Computed values

[ωB97M-V//ωB97X-D3(BJ)] gaseous CrO2Br, name: bromodioxochromium (remark: spin-contaminated): proportion of Cr 3d character in the vertically ionised molecular orbital = 64 %, proportion of O 2p character in the vertically ionised molecular orbital = 22 %, proportion of Cr 4s character in the vertically ionised molecular orbital = 6 %, proportion of Br 4p character in the vertically ionised molecular orbital = 5 %, hole-orbital weight outside the occupied free-atom shells (vertical ionization) = 4 %, RMS radius of the vertically ionized orbital = 1.2 Å
[ωB97M-V//ωB97X-D3(BJ)] gaseous CrO2Cl, name: chlorodioxochromium: proportion of Cr 3d character in the vertically ionised molecular orbital = 66 %, proportion of O 2p character in the vertically ionised molecular orbital = 20 %, proportion of Cr 4s character in the vertically ionised molecular orbital = 7 %, hole-orbital weight outside the occupied free-atom shells (vertical ionization) = 4 %, RMS radius of the vertically ionized orbital = 1.2 Å